Computed values

Calculations on Na8Ti5O14 (P-1) with hybrid DFT (HSE06) yield a calculated least direct gap of 5.35 eV and a calculated band gap with spin-orbit coupling of 5.32 eV.
With hybrid DFT (HSE06), we obtain for Ca4Li3CsBr12 (Im-3, No. 204) a calculated least direct gap of 5.90 eV and a calculated band gap with spin-orbit coupling of 5.69 eV.